Q: What does M08-HX give for a neutral Al antisite on the Pt site (AlPt) in TaPtAl in F-43m, cubic (supercell of 24 atoms) (remark: doubtful)?
A: The total spin magnetic moment of the cell is 0.250 μ_B and the highest spin moment of any atom is 0.013 μ_B.

Q: What does HISS give for the (0001) surface plane of aluminum (Al) in R-3m, rhombohedral (d_slab = 14.0 Å)?
A: The theoretical bandgap energy is 0.0 eV.
When bulk Al (Fm-3m) is measured, the band gap is 0 eV (a metal, no gap).

Q: What does DFT-PBEsol give for a neutral Ti vacancy in Ti2Ir in I4/mmm (27-atom cell, Ir-rich)?
A: The energy of formation is 2.7 eV.

Task: estimate the EV93 result for an ultrathin sheet of TiMo2S5Se in Cm, monoclinic (2-layer stack) (remark: doubtful).
Answer: CBM depth below vacuum 5.4 eV

Q: What does DFT (r2SCAN) give for Co5Ni2Ge4 in P3m1?
A: The lattice constant a is 3.958 angstrom and the c is 9.898 angstrom.

Task: estimate the DFT (r2SCAN) result for Se replacing O (SeO) in CuRh2O4 in Fd-3m, cubic (substitution level 1/16).
Answer: DOS within ~0.4 eV of E_F 0.658 states/eV per atom, spin polarization ratio near the Fermi energy -38.07 %, total spin magnetic moment of the cell 3.879 μ_B and highest spin moment of any atom 0.408 μ_B

Q: What does r2SCAN+SOC give for Pb replacing In (PbIn) in Au2Zn2In in I4/mmm, tetragonal (substitution level 1/5)?
A: The DOS within ~0.4 eV of E_F is 0.300 states/eV per atom.

Q: What does DFT (r2SCAN) give for TaNi6Zn in P-6m2, hexagonal?
A: The lattice constant a is 5.100 angstrom and the c is 4.089 angstrom.

Task: estimate the DFT-PBEsol result for ZrCo2P2 (1 0 0) in I4/mmm, tetragonal (d_slab = 7.3 Å).
Answer: WF 4.6 eV

Task: estimate the DFT (r2SCAN) result for a neutral Al vacancy (site 1 of 3) in Ga2Al3P4As in Imm2 (30-atom cell).
Answer: average displacement of first-nearest-neighbor atoms away from the defect site -0.099 angstrom and maximum host-atom displacement 0.199 angstrom

Q: What does hybrid DFT (HSE06) give for the (001) surface of ScZr2Bi in Cmcm (4.3 Å film)?
A: The DOS within ~0.2 eV of E_F is 0.924 states/eV per atom.

Q: What does DFT (LDA) give for Se replacing P (SeP) (next to 6 Ti) in HfTi3As2P2 in P3m1, trigonal (substitution level 1/8)?
A: The DOS within ~0.4 eV of E_F is 0.397 states/eV per atom.

Task: estimate the optB88-vdW result for a neutral Li interstitial in Ag2TcI6 in R-3 (36-atom cell).
Answer: DOS within ~0.4 eV of E_F 0.796 states/eV per atom

Task: estimate the hybrid DFT (HSE06) result for a neutral vanadium monovacancy (v_V) in V3Mo4 in R-3, rhombohedral (Mo-rich limit, 28-atom supercell) (remark: doubtful: it includes the strain energy of another functional's geometry).
Answer: energy of formation 3.9 eV

Q: What does DFT (r2SCAN) give for Au3Cu (1 1 0) in Pmmm, orthorhombic (d_slab = 4.1 Å)?
A: The DOS within ~0.2 eV of E_F is 0.340 states/eV per atom.

Task: estimate the DFT (r2SCAN) result for a neutral B antisite on the N site (BN) in Y2CoNiB2N2 in P-4m2, tetragonal (supercell of 32 atoms).
Answer: DOS within ~0.4 eV of E_F 0.268 states/eV per atom

Task: estimate the DFT-PBEsol result for Fe replacing Si (FeSi) in sillimanite (Al2SiO5) (substitution level 1/4).
Answer: theoretical gap between the highest occupied and lowest unoccupied levels 0.166 eV

Q: What does DFT (r2SCAN) give for the (10-10) surface plane of rhenium trioxide (ReO3) in P6/mmm, hexagonal (d_slab = 15.4 Å)?
A: The E_surf is 1.1 J/m2.

Task: estimate the DSH result for Ge replacing S (GeS) (site 2 of 3) in titanium trisulfide (TiS3) in P21/m, monoclinic (substitution level 1/24) (remark: doubtful).
Answer: theoretical gap between the highest occupied and lowest unoccupied levels 0.000 eV, total spin magnetic moment of the cell 0.500 μ_B and highest spin moment of any atom 0.375 μ_B

Q: What does hybrid DFT (HSE06) give for Sn replacing P (SnP) (next to 1 Ga and 3 In) in In4GaP2As3 in P1, triclinic (substitution level 1/6)?
A: The theoretical widest DOS gap near the Fermi level E_F is 0.385 eV and the theoretical gap between the highest occupied and lowest unoccupied levels is 0.000 eV.

Q: What does DFT-PBEsol give for MgYPt2Si2 in P-3m1, trigonal?
A: The C33 is 149.7 GPa, the C44 is 47.11 GPa, the ν (Hill average) is 0.312, the polycrystalline longitudinal sound velocity is 4.819 km s⁻¹, the transverse elastic wave velocity in the polycrystal is 2.517 km s⁻¹ and the Debye temperature Θ_D from the average sound velocity is 325.3 K.

Task: estimate the OFR2 result for Lu4ZrTi3O14 in R-3m, rhombohedral.
Answer: electron band mass 0.88 m_0

Q: What does MS-B86bl give for Ti3CoAl8 in P2/m?
A: The DOS within ~0.4 eV of E_F is 0.460 states/eV per atom.

Q: What does DFT (r2SCAN) give for Fe2PdPtTe8 in C2/m, monoclinic (remark: doubtful: it includes the strain energy of another functional's geometry)?
A: The heat of formation is -0.2 eV/atom.